Computed values

compound  space group  case  functional  remark  result
reaction ScCp2Cl* → ScCp2* + Cl* on Al/Sc-terminated Al3Sc(111) precovered with 6.9 Cl per nm²  -  lateral cell area: 2.03 nm²  RPBE//rev-vdW-DF2  an adsorbed state may be short-lived; the barrier may be too high, as the path starts above the reactants' lowest state  E_TS − E_IS, with the adsorbed reactant as initial state 1.95 eV
adsorbate-free (111) surface of CoSi2 with Si/Co/Si as its top three atomic layers  -  surface Si atom (bonded to 3 Co and Si, and to N of the adsorbate; 0.1 Å above the adsorbate-free surface's top heavy atom) beside intact adsorbed Al(NMe2)3, surface concentration Γ = 0.91 nm⁻²  r²SCAN ΔSCF on r²SCAN+rVV10 geometries  its lab check passed, but had no case like this  BE(Si 2p3/2) relative to the Fermi edge with single-line experimental calibration 99.47 eV; ΔBE(Si 2p3/2) vs. the substrate peak 0.08 eV; Si 2p3/2 XPS shift due to initial-state effects, measured from the substrate's own peak 0.09 eV; ΔBE_final(Si 2p3/2) vs. substrate peak -0.01 eV
cubic ZnSe  -  Cl_Se-N_Se associate, minimum-energy configuration at every charge state  r2SCAN meta-GGA  not checked against measurements  minimum principal component of the elastic dipole tensor for q = 0 (positive = expansive) -11.1 eV; P_2 (q = 0), elastic dipole tensor eigenvalue with P_1 ≤ P_2 ≤ P_3 (positive for expansion) -10.9 eV; maximum eigenvalue of the elastic dipole tensor P_ij for q = 0 (positive = expansive) -7.7 eV
W on Zn's site with added H near the interface of amorphous Al2O3 on amorphous InGaZn4O7  -  6.9 Å into the amorphous InGaZn4O7 from interface 1  HSE06 hybrid DFT  one site in one model  M_tot (spin) for charge state +3 0.00 μB
fcc Cu symmetric tilt Σ5 (310)/[001] GB with As solute  -  Cu substitutional site, 1.6 Å off the boundary plane, 1 solute/0.81 nm²  r2SCAN meta-GGA  this method missed its lab check  impurity segregation energy with respect to the substitutional position in bulk Cu (negative = attractive) -0.28 eV
amorphous In-Ga oxide (In:Ga = 1:5)  -  Ga atom (bonded to 4 O; 2.99 Å from the defect) at an O vacancy with two H 3.9 and 4.1 Å away (charge 0; as two H on metals; the missing O was bonded to 3 Ga; the metals nearest to the vacant site are Ga at 2.1 Å, Ga at 2.1 Å, Ga at 2.8 Å, Ga at 2.9 Å and Ga at 2.9 Å)  r2SCAN meta-GGA  such values missed their lab check; a learned potential made the glass; includes a lasting rearrangement of the glass  C_Q (e²qQ/h) of ⁷¹Ga 21.6 MHz; η_Q 0.88
the aqueous cleavage of the Zr-O bond of ZrF3-OSi(OH)3 (a cluster model of a silicate of Zr) by OH⁻  -  3 further explicit waters, etchant at 1 mol/L, hydrolysis  LC-ωPBE-D3(BJ)/SMD//B3LYP-D4  this method missed its lab check; the change with temperature is unreliable; the metal has fewer neighbors than in many solids, so may react far more easily than its film; the metal may hold too few waters; ωB97M-V's barriers on metals are below measured ones; forms with a further bridge, which can be much lower, were left out  log10 of the per-bond transition state theory rate in s⁻¹ at 80 °C in 1 M etchant 6.3
bare m-ZrO2(-111)  -  reaction SiCl3* → SiCl2* + Cl* (further dissociation; following Si2Cl6 → SiCl3* + SiCl3*; the grafted Si is bonded to one O of the surface; SiCl3 = trichlorosilyl), lateral cell area of 1.33 nm²  r²SCAN+rVV10  the saddle covers only part of the step  d(Cl–Zr) at the TS (bond formed) 4.30 Å; d(Si–O) at the TS (bond formed) 2.14 Å; TS bond length of the Si–Cl bond that is cleaved 2.13 Å; lower bound on ν_imag at the transition state 190 1/cm
a-In-Ga-O (cation ratio In:Ga = 1:2)  -  O atom (neighbours Ga at 1.88 Å (which has 5 O), Ga at 2.01 Å (6 O), In at 2.17 Å (6 O), In at 2.34 Å (6 O); 2.69 Å from the defect) at an O vacancy (charge +2; the missing O was bonded to 1 In and 2 Ga; nearest metals Ga at 2.1 Å, In at 2.1 Å, Ga at 2.2 Å, Ga at 2.6 Å and Ga at 3.4 Å)  HSE06 on r²SCAN geometries  such values missed their lab check; a learned potential made the glass  ¹⁷O NMR quadrupolar coupling parameter C_Q 0.40 MHz; η_Q 0.73
pristine TiN(100)  -  ordered monolayer of the thiol C11H22S (R-SH → RS* + ½ H2, R = undec-10-enyl), packing density 4.48 molecules/nm², 2 per supercell  optB88-vdW on rev-vdW-DF2 geometries  this kind of calculation missed its lab check; such changes were mostly too negative; noisy by about 0.05 eV  work function difference (coated minus uncoated) 1.52 eV
wurtzite GaN  P63mc  Ca on Ga's site next to Ge on Ga's site, in its lowest form at each charge  HSE06 hybrid DFT  its two charges lie on unlike sites or axes; not checked against measurements  donor level (+1/0) above E_v 0.19 eV; pressure derivative of the (+1/0) level position above the valence-band maximum -3 meV/GPa; pressure coefficient of E_C − ε(+1/0) 41 meV/GPa
Cu2Al3  P-3m1  free-standing 0.78 nm thick (10-10) film, 7 atomic layers, both faces Al-terminated  RPBE on rescaled r²SCAN geometries  not checked against measurements  excess energy with respect to bulk at 0 K with metallic aluminum as the reference for surplus atoms 0.277 eV per atom; excess energy per unit nominal surface area at 0 K with metallic aluminum as the reference for surplus atoms 1.15 J/m^2